ditantalum silicide(101) [I4/mcm], top layer Ta, then Si by r2SCAN => tensile surface stress τ averaged over in-plane directions 3.0 N/m
Ca2Ge3O8(110) [C2/m], top layer O, then O and CaGe by r2SCAN => occupied surface-state energy relative to the VBM 0.24 eV, tensile surface stress τ averaged over in-plane directions 2.7 N/m
antimonselite (diantimony triselenide), (101) surface plane, top layer Se, then Se by r²SCAN+rVV10 => tensile surface stress τ averaged over in-plane directions 0.2 N/m
Sm3Au3Bi4 [I-43d], Zr on Sm's site, in the growth that favours it most by r²SCAN+rVV10 with HSE06 band edges => defect formation enthalpy with the Fermi energy at midgap 0.70 eV